DFT results

formula; symmetry; method; mean Bader basin volume V_Bader of Sr [Å^3]; mean Bader basin volume V_Bader of Mg [Å^3]; mean Bader basin volume V_Bader of Ag [Å^3]
SrMgAg; Pnma; r²SCAN; 22.2; 14.2; 47.1